Computed values

We ran B2GP-PLYP-D3(BJ)//ωB97X-D3(BJ) on the Zn(O₂CH) + rearranged O₂CH⁺ + 2e⁻ channel in the electron ionization of gas-phase Zn(O₂CH)₂ (remark: not checked against measurements) and found that its thermochemical threshold at 0 K is 11.97 eV. When the gas-phase dissociative ionization e⁻ + nPrOH → C2H5 + CH2OH⁺ + 2 e⁻ (parent molecule: 1-propanol) is calculated with PBE0-D3(BJ)//ωB97X-D3(BJ), the thermochemical threshold at 0 K is 11.12 eV. We ran r²SCAN-D4//ωB97X-D3(BJ) on the gas-phase dipolar dissociation e⁻ + XeF → Xe⁺ + F⁻ + e⁻ (remark: not checked against measurements) and found that its thermochemical threshold at 0 K is 9.28 eV. When the gas-phase dissociative electron attachment e⁻ + AlMe2F → AlMeF + CH3⁻ is calculated with B2GP-PLYP-D3(BJ)//ωB97X-D3(BJ) (remark: not checked against measurements), the thermochemical threshold at 0 K is 3.53 eV. When the gas-phase ion-pair formation e⁻ + SbH2(NEtMe) → SbH2⁻ + NEtMe⁺ (rearranged) + e⁻ is calculated with ωB97M-V//ωB97X-D3(BJ) (remark: not checked against measurements), the thermochemical threshold at 0 K is 5.85 eV. When the gas-phase dissociative electron attachment e⁻ + MeNH2 → CH3 + NH2⁻ (parent molecule: methylamine) is calculated with ωB97M-V//ωB97X-D3(BJ) (remark: not checked against measurements), the thermochemical threshold at 0 K is 2.91 eV. When the gas-phase dissociative electron attachment e⁻ + SeH(OtBu) → SeH + OtBu⁻ is calculated with ωB97M-V//ωB97X-D3(BJ) (remark: not checked against measurements), the thermochemical threshold at 0 K is 0.38 eV. We ran ωB97M-V//ωB97X-D3(BJ) on the gas-phase ion-pair formation e⁻ + MoHCl → MoCl⁺ + H⁻ + e⁻ (remark: not checked against measurements) and found that its thermochemical threshold at 0 K is 9.70 eV.